Compound, Symmetry, Functional, Remark, Total energy with respect to the P4/mnc structure [meV atom⁻¹]
K2GeBr6, #225, GGA-PBE, -, 4.68
potassium hexachlorostannate (K2SnCl6), #14, GGA-PBE, doubtful: it includes the strain energy of another functional's geometry, -6.51
cubic potassium hexabromostannate, -, GGA-PBE, -, 9.71